Computed values

At the r²SCAN level, the (001) surface of NbGa2Al (I-4m2) (ending in NbGa over GaAl) shows an E_vac − EF of 4.4 eV.
According to r²SCAN, ThRu₃C (#221) has a DOS at the Fermi level (SOC included) of 0.38 per eV per atom.
According to r2SCAN with HSE06 band edges, interstitial O in Tm2Ti2O7 (Fd-3m) (in the growth that favours it most) (remark: further charges may be stable) has an energy of formation for net charge 0 with the electron chemical potential at the VBM of 3.04 eV and an energy of formation for net charge -2 with the electron chemical potential at the VBM of 5.14 eV.
According to r²SCAN, a neutral vacant manganese site in MgMnGe (#129) (Mn-rich regime) has an E_form of 1.4 eV.
According to r2SCAN with HSE06 band edges, a vacant strontium site in melilite-type Sr₂ZnSi₂O₇ (growth conditions most conducive to defect formation) (remark: further charges may be stable) has an energy of formation for net charge -1 with the electron chemical potential at the VBM of 5.11 eV and an energy of formation for net charge -2 with the electron chemical potential at the VBM of 7.07 eV.
At the r2SCAN with HSE06 band edges level, a vacant gold site in KAuS₅ (#72) (remark: From another starting structure this defect rearranged the whole cell, so a lower form exists, its energies are upper limits, and its levels may be wrong) shows a (0/+1) charge transition level above the VBM of 0.76 eV, a (0/+1) charge transition level below the CBM of 1.86 eV, a (-1/0) charge transition level above the VBM of 1.14 eV and a (-1/0) charge transition level below the CBM of 1.48 eV.
At the r2SCAN with HSE06 band edges level, interstitial O in ferroelectric LiNbO3 (R3c) (in the growth that favours it most) (remark: further charges may be stable) shows a defect formation energy at mid-gap of 2.85 eV.
According to r2SCAN with HSE06 band edges, a substitutional fluorine impurity at the oxygen site in CsPbAsO₄ (#11) (2e (0.91, 0.25, 0.69)) has a (-1/+1) charge transition level above the VBM of 2.50 eV and a (-1/+1) charge transition level below the CBM of 2.23 eV.
According to r²SCAN, the A15 V₃Sb (100) surface (V termination above V₂Sb) has an E_vac − EF of 3.6 eV.
According to HSE06, the (310) face of Y₂MnO₄(AsO₄) (#119) (O termination above O, O, YAs and O, from the bulk band edges) has an electron affinity χ of 5.0 eV.
At the r2SCAN with HSE06 band edges level, a zinc antisite on the sulfur site in AgZnPS₄ (#33) (4a site at (0.11, 0.75, 0.33)) shows a number of singly occupied orbitals in the +2 charge state of 0.00, a number of singly occupied orbitals in the +1 charge state of 1, a number of singly occupied orbitals in the 0 charge state of 0.00, a number of singly occupied orbitals in the -2 charge state of 0.00 and a number of singly occupied orbitals in the -4 charge state of 0.00.
According to HSE06, a substitutional nitrogen impurity at the selenium site in Cu₂ZnGeSe₂S₂ (#31) has a (-1/0) charge transition level above the VBM of 0.06 eV and a (-1/0) charge transition level below the CBM of 1.40 eV.